First-principles data

crystal; space group; functional; remark; enthalpy of mixing ΔH_mix from the I-4m2 end members LaCoNiAs2 and LaCoPtAs2 [meV/atom]
La2Co2NiPtAs4; No. 21; TM; doubtful: it includes the strain energy of another functional's geometry; -6.915